{"formula": "Si-O bond-breaking step in the wet etch of Si(CH3)2(OH)-OSi(OH)3 (cluster model of an organosilicate low-k dielectric) by aqueous OH⁻ with N(CH3)4⁺", "case": "3 additional explicit water molecules, 1 M preassociated etchant, associative pathway", "xc": "ωB97M-V/SMD//B3LYP-D4", "remark": "this method missed its lab check", "gas-phase electronic term ΔE‡_gas of the Gibbs energy of activation at 25 °C [kJ/mol]": 123.9, "solvation part of ΔG_act (continuum model, T = 25 °C) [kJ/mol]": -56.1, "ΔZPE term of the free-energy barrier ΔG‡ at 25 °C [kJ/mol]": 6.3, "thermal enthalpy contribution to the Gibbs free energy of activation at 25 °C [kJ/mol]": -6.0, "entropy term (-TΔS) of the free energy barrier at 25 °C [kJ/mol]": 14.3}
{"formula": "beta-silicon nitride", "sg": "P63/m", "case": "carbon on the silicon site complexed with carbon on the silicon site, total magnetic moment 1 μB for q = -1 and 0 μB for q = -2, metastable configuration at q = -1", "xc": "HISS + one-dimensional multiphonon theory with HSE06 coupling", "remark": "one charge is never the lowest (negative U); from an extrapolated curve; near or past the s-wave limit, so it only shows fast capture; such values missed their lab check badly, and real capture can be far faster", "hole capture cross-section σ_p at 300 K via direct multiphonon emission, defect charge q = -2 before capture [cm²]": 2.5e-14}
{"formula": "non-crystalline In-Zn oxide of metal composition In:Zn = 1:1", "case": "O atom (bonded to 4 Zn; 3.97 Å from the defect) at an O vacancy with one H 2.3 Å away (charge -1; as H on metal; the missing O was bonded to 1 In and 3 Zn; the metals nearest to the vacant site are In at 1.5 Å, Zn at 1.7 Å, Zn at 1.9 Å, Zn at 2.4 Å and Zn at 3.4 Å)", "xc": "HSE06 on r2SCAN geometries", "remark": "such values missed their lab check; a learned potential made the glass; it may ionize in a larger cell; metals trap two of the electrons, and in HSE06 such forms are almost never as stable as charge +1", "¹⁷O quadrupole coupling constant (C_Q) [MHz]": 2.15}
{"formula": "amorphous Zn2SiO4", "case": "reaction Zn-O + H2 → Zn-H + H-O of one molecule with one Zn-O bond, at one 2.07 Å bond picked as typical, with the attacked Zn bonded to 5 O, and the leaving O to 1 Si and 3 Zn at angles of 96°, 117° and 121° to the bond", "xc": "PBE0-D3(BJ) on r2SCAN+rVV10 geometries", "remark": "barely checked against measurements; a learned potential made the glass; probably about 0.2 eV too low, to judge by coupled cluster on molecules; the search is unsure in glasses with a metal; reducing the cations instead may be far more favourable; a higher saddle may lie on the way", "relative TS energy ΔE_TS (w.r.t. the gas-phase reactant and guest-free glass) [eV]": 1.74, "energy barrier relative to the most stable pre-reaction complex at the bond [eV]": 0.99}
{"formula": "Fe at the coincidence interface of Ru(0001) with Ti-terminated TiN(111)", "case": "one solute atom per 1.01 nm², matched at 16:13 surface cells, rotated by 13.9°, TiN strained by 0.3% and 0.3%", "xc": "DFT (PBEsol)", "remark": "the same calculation in r2SCAN missed its lab check; an idealized interface, with no sites tried inside the TiN; the conductor would break within itself first", "Rice-Wang change in cleavage work per impurity atom (negative when embrittling), impurity left on the TiN side of the cleaved interface [eV]": 1.07}
{"formula": "gas-phase ion-pair formation e⁻ + ZnH(OSiMe3) → Zn(OSiMe3)⁺ (rearranged) + H⁻ + e⁻", "xc": "CCSD(T)//ωB97X-D3(BJ)", "remark": "not checked against measurements", "thermodynamic energy threshold E_thr at 0 K [eV]": 8.87}
{"formula": "InAs (indium arsenide)", "sg": "F-43m", "case": "under hydrostatic tension", "xc": "DFT (r2SCAN)", "frequency of the softest non-translational phonon mode in a small supercell under 12% mean linear strain (negative values denote imaginary modes) [THz]": 1.51}
{"formula": "amorphous multicomponent oxide with In, Ga and Zn cations in a mole ratio of 3:1:1", "case": "O atom (bonded to 4 In; 3.41 Å from the defect) at an O vacancy holding one H (charge -1; as H on metal; the missing O was bonded to 4 In; nearest metals In at 2.1 Å, In at 2.1 Å, In at 2.5 Å, In at 2.6 Å and In at 2.8 Å)", "xc": "DFT (r2SCAN)", "remark": "such values missed their lab check; a learned potential made the glass; it may ionize in a larger cell; metals trap two of the electrons, and in HSE06 such forms are almost never as stable as charge +1", "¹⁷O quadrupole coupling constant (C_Q) [MHz]": -2.45, "asymmetry parameter of the nuclear quadrupole interaction": 0.13}
{"formula": "non-crystalline In-Ga oxide of metal composition In:Ga = 2:1", "case": "Ga atom (bonded to 5 O; 2.82 Å from the defect) at an O vacancy holding one H (charge +1; as H on metal; the missing O was bonded to 1 In and 2 Ga; nearest metals In at 1.6 Å, Ga at 1.9 Å, Ga at 3.2 Å, In at 3.2 Å and Ga at 3.3 Å)", "xc": "LAK on r2SCAN geometries", "remark": "such values missed their lab check; a learned potential made the glass; includes a lasting rearrangement of the glass", "⁷¹Ga QCC (C_Q) [MHz]": 16.5}
{"formula": "CH3CH(CH3)OH* dissociation to CH3CH(CH3)O* and H* on Ru(0001) with 1.9 preadsorbed methylcyclopentadienyl groups per nm²", "case": "A = 1.59 nm²", "xc": "rev-vdW-DF2", "remark": "this method missed its lab check on clean surfaces' barriers", "energy barrier for the surface reaction from the adsorbed initial state [eV]": 0.60}
{"formula": "4H-silicon carbide", "case": "niobium on the silicon site, 4H polytype, charge 0, spin 1/2, on the quasi-cubic site of Si, about C1 symmetry, nucleus: Si with 4 C at 1.86 to 1.91 Å, 3.02 Å from the atom with the most spin", "xc": "DD-PBE0 on HSE06 geometries", "remark": "not fully relaxed", "spin-up minus spin-down electron count in the atom's Voronoi cell [electrons]": 0.014}
{"formula": "an O vacancy with added H and F near the interface of amorphous SiO2 on amorphous InGaZnO4", "case": "1.2 Å into the amorphous InGaZnO4 from interface 2", "xc": "hybrid DFT (HSE06)", "remark": "one site in one model", "total spin moment in charge state +1 [μB]": 1, "largest atomic Hirshfeld spin population, on In, charge state +1 [μB]": 0.11}
{"formula": "AlAs", "sg": "F-43m", "case": "recoiling Al atom, bonded to 4 As, 144-atom cell at 0 K, kicked about 3° off [111], 3° from pointing at a bonded neighbour, on a line that passes 0.1 Å from the As atom 2.5 Å ahead, one trajectory after a recoil of 24.8 eV", "xc": "DFT (r2SCAN)", "remark": "not checked against measurements", "excess energy of the relaxed damaged cell over the undamaged cell [eV]": 11.23}
{"formula": "CH3CH2OH(ads) → CH2CH2OH(ads) + H(ads) on Ir(111) at a PF3 precoverage of 2.9 nm⁻²", "case": "A = 1.03 nm²", "xc": "harmonic transition-state theory on optB88-vdW//rev-vdW-DF2", "remark": "the same calculation in rev-vdW-DF2 missed its lab check on clean surfaces' barriers", "log10 of the forward rate constant in s⁻¹ at 200 °C": 5.1, "log10 of the forward rate constant in s⁻¹ at 300 °C": 6.3, "log10 of the forward rate constant in s⁻¹ at 400 °C": 7.1, "log10 of the site-normalized backward rate constant in s⁻¹ at unit coverages, 300 °C": 5.9}
{"formula": "elemental Fe in bulk form", "sg": "Im-3m", "case": "etch reaction Fe(s) + 2 CH3COOH(g) → Fe(CH3COO)2(g) + H2(g)", "xc": "RPBE//r2SCAN+rVV10", "remark": "only r2SCAN+rVV10 has a lab check's verdict; its electronic state is in doubt", "overall reaction energy per atom removed [eV]": 1.18}
{"formula": "monoclinic hafnia", "sg": "P21/c", "case": "tin on the hafnium site complexed with lutetium on the hafnium site, charge 0, spin 1/2, about C1 symmetry, nucleus: O with 3 Hf at 2.05 to 2.13 Å, 2.76 Å from the atom with the most spin", "xc": "hybrid DFT (HSE06)", "a_iso(¹⁷O) [MHz]": -2.81, "¹⁷O anisotropic hfi parameter (A∥ − a)/2 [MHz]": -3.72, "spin-up minus spin-down electron count in the atom's Voronoi cell [electrons]": 0.020, "integrated s spin density inside the atomic PAW sphere [electrons]": 0.001, "site-projected net spin of p character (PAW sphere) [electrons]": 0.018}
{"formula": "m-ZrO2 (space group P21/c) with uncompensated oxygen vacancies at 3.12% of oxygen sites", "case": "lattice-matched to the (001) plane of the polar phase at +2% biaxial strain, in its own lowest-energy orientation, Zr32O62 supercell", "xc": "HSE06 on r2SCAN+rVV10 geometries", "remark": "not checked against measurements", "ΔE vs. polar Pca21 film [meV per formula unit]": -92.7}
{"formula": "Rh (rhodium metal)", "sg": "Fm-3m", "case": "substitutional cadmium dopant", "xc": "RPBE on r2SCAN geometries", "remark": "not checked against measurements", "dissolution energy of Cd, referenced to bulk Cd [eV]": 0.47}
{"formula": "the aqueous cleavage of the Si-Si bond of SiH2-Si on an edge of a ten-atom cage cut from silicon and capped with H, as on a (100) face (a cluster model of silicon) by NH2O⁻", "case": "3 further explicit waters, etchant at 1 mol/L, associative path", "xc": "ωB97M-V/SMD//B3LYP-D4", "remark": "this method missed its lab check", "free energy of the H-transfer transition state TS4 relative to the isolated reactants at 25 °C [kJ/mol]": 49.9, "relative Gibbs energy of the post-reaction complex (25 °C, separated reactants as zero) [kJ/mol]": -51.9}
{"formula": "AlN(10-10), with one NH2 on each top Al and one H on each top N", "case": "surface N atom (bonded to H and Al, and to W of the adsorbate; 0.2 Å above the adsorbate-free surface's top heavy atom) beside intact adsorbed WF6, coverage 1.08 per nm²", "xc": "r2SCAN on r2SCAN+rVV10 geometries", "remark": "at best metastable, as a reacted form is lower; a bond of the surface opens", "Bader charge on N in the ground state [e]": -1.52, "Bader charge on core-ionised N, counting the hole's positive charge [e]": -1.34}
{"formula": "As dangling bond (one As, one Ga, one In back-bond) with Se replacing the As, near the Al2O3/As-terminated In0.5Ga0.5As(001) interface", "case": "1.3 Å inside In0.5Ga0.5As from interface 2, where its bottom As-terminated (001) surface meets Al2O3", "xc": "HISS", "remark": "one site in one model; not checked against measurements", "passivation reaction energy (negative if exothermic) exchanging atoms with trigonal Se and grey As (Fermi level at mid-gap of In0.5Ga0.5As) [eV]": -0.84}
{"formula": "a-InGaZnO4 at a low density of 5.24 g/cm³", "case": "O atom (neighbours Ga at 1.82 Å (which has 4 O), Zn at 1.94 Å (4 O), Zn at 1.96 Å (4 O)), sample 7, generated by quenching, no defect introduced, smeared by 1 eV, energy axis anchored to the peak position measured for ZnO", "xc": "r2SCAN with a full core hole", "remark": "such values missed their lab check; a learned potential made the glass", "O K-edge onset energy (σ = 0.25 Mb) [eV]": 532.20, "center of gravity of the O K-edge absorption from 528 to 548 eV [eV]": 538.51, "X-ray absorption peak energy E_p (O K edge, 1st of 3 peaks) [eV]": 534.2, "hν at the 2nd of 3 O K-edge absorption maxima [eV]": 538.1, "energy position of peak 3 of 3 in the O K-edge absorption spectrum [eV]": 545.7}
{"formula": "rutile GeO2", "sg": "P42/mnm", "case": "Ga on Ge's site next to Si on Ge's site, charge -1, atom: O with 1 Si at 1.75 Å, 1 Ge at 1.87 Å and 1 Ga at 1.95 Å, 1.8 Å from the defect", "xc": "PBEsol ΔSCF on r2SCAN geometries", "remark": "such values missed their lab check", "O 1s BE shift vs. pristine crystal [eV]": -0.66}
{"formula": "(101) surface of α-cristobalite SiO2 with 4.9 Q³ silanols/nm²", "case": "band of the O-H stretch of weakly hydrogen-bonded OH bonded to Si (the lower in wavenumber of 2 such; 4 modes per cell) at the reacting site before the step O-H* + RuCpEt(CO)2 → O-Ru(C5H5)(CO)2* + C2H6, simulation cell of 1.6 nm²", "xc": "r2SCAN+rVV10", "remark": "such values missed their lab check in r2SCAN+rVV10; rough for a hydrogen-bonded group", "0→1 transition wavenumber (Morse oscillator estimate) [1/cm]": 3498}